Computed values

1. orthorhombic VCrO4 (Cmcm, orthorhombic): DFT (LDA) largest single-site spin moment (m_max) 2.560 Bohr magnetons; vs experiment: ordered moment = 2.1 μB (VCrO4 type, for Cr, neutron diffraction)
2. Bi2O2Te (I4/mmm), neutral Te interstitial, 25-atom cell, from the pure elements: MACE-MPA-0 (machine-learned potential) defect formation enthalpy ΔHf 3.08 eV
3. AlGa5As6 (R3, rhombohedral), neutral As on the Al site, 48 atoms/cell: r2SCAN+rVV10 (remark: doubtful) total spin magnetic moment of the cell 0.000 Bohr magnetons
4. NbVO4 (P-42_1m, tetragonal): RPBE (remark: doubtful: it includes the strain energy of another functional's geometry) ΔHf -2.40 eV atom⁻¹
5. CuPt-ordered GaAlAs2 (R3m): DFT-PBE theoretical widest band gap in the vicinity of the Fermi level 0.723 eV, theoretical ε(lowest unoccupied) − ε(highest occupied) 0.723 eV
6. Al2GaPAs2 (P3m1, trigonal), (11-20) surface plane, film 5.9 angstroms in thickness: DFT-PBEsol theoretical minimum vertical band gap 0.409 eV
7. TaScN2O (Cmmm, orthorhombic): DFT-r2SCAN electron effective mass 0.43 m0
8. SnGe2SiO8 (Imm2, orthorhombic), Sb-on-Ge substitution (site 1 of 2), 1/6 substitution: SCAN theoretical widest band gap in the vicinity of the Fermi level 1.728 eV, theoretical ε(lowest unoccupied) − ε(highest occupied) 0.000 eV